First-principles data

Task: estimate the DFT-PBE result for TaNbC in P3m1.
Answer: N(E) within ~0.4 eV of EF 0.363 states/eV per atom

Task: estimate the DFT-PBEsol result for NbCo2 in R-3m, rhombohedral (ε_biaxial = +0.5%, strain plane (111)).
Answer: N(E) within ~0.4 eV of EF 1.523 states/eV per atom

Task: estimate the DFT-PBE result for the neutral Pt vacancy in Fe6PtNi in Fm-3m, cubic (32-atom supercell).
Answer: N(E) within ~0.4 eV of EF 1.173 states/eV per atom, spin polarization near the Fermi level -57.43 %, net spin magnetization integrated over the cell 67.63 Bohr magnetons and largest local magnetic moment (spin contribution) 2.683 Bohr magnetons

Q: What does DFT-PBE give for a neutral B-on-Li antisite defect in LiBSTe in Pmm2, orthorhombic (32-atom supercell)?
A: The N(E) within ~0.4 eV of EF is 0.217 states/eV per atom.

Q: What does rev-vdW-DF2 give for Fe at the W position in WPtS3Te in P3m1, trigonal (sublattice concentration 1/4)?
A: The N(E) within ~0.4 eV of EF is 0.600 states/eV per atom, the spin polarization near the Fermi level is 8.42 %, the net spin magnetization integrated over the cell is 1.571 Bohr magnetons and the largest local magnetic moment (spin contribution) is 1.660 Bohr magnetons.

Task: estimate the DFT-PBE result for niobium monoxide in Pm-3m, cubic.
Answer: N(E) within ~0.4 eV of EF 0.390 states/eV per atom

Q: What does PW91 give for Sn substituting for In in Pd8In2Se in P4/mmm (25% Sn)?
A: The N(E) within ~0.4 eV of EF is 0.348 states/eV per atom.

Q: What does optB88-vdW give for HgMnO3 in Pm-3m, cubic (remark: doubtful)?
A: The N(E) within ~0.4 eV of EF is 0.344 states/eV per atom and the spin polarization near the Fermi level is 62.28 %.